Simulation summary

With r²SCAN, we obtain for Ni2Rh2Ir (R-3m) a density of states at the Fermi level with spin-orbit coupling of 1.20 per eV per atom and a cohesive energy with SOC of 5.16 eV per atom.
With r²SCAN, we obtain for LaSc2In3 (P4/mmm, tetragonal) an interband part of Im ε(ω) at a photon energy of 0.5 eV of 43, an interband part of Im ε(ω) at a photon energy of 0.75 eV of 47, an interband part of Im ε(ω) at a photon energy of 1 eV of 49, an interband part of Im ε(ω) at a photon energy of 1.25 eV of 42, an interband part of Im ε(ω) at a photon energy of 1.5 eV of 28 and an interband part of Im ε(ω) at a photon energy of 2 eV of 20.
Calculations on Ti4C (R-3m, rhombohedral) with r²SCAN yield an ε_1 at 633 nm of 2.9 and an imaginary dielectric function ε_2(633 nm) of 15.
Calculations on La2ZnIn3 (Pmm2, orthorhombic) with r²SCAN yield an average volume of lanthanum atoms by Bader partitioning of 25.3 Å3, an average volume of zinc atoms by Bader partitioning of 23.2 Å3 and an average volume of indium atoms by Bader partitioning of 29.8 Å3.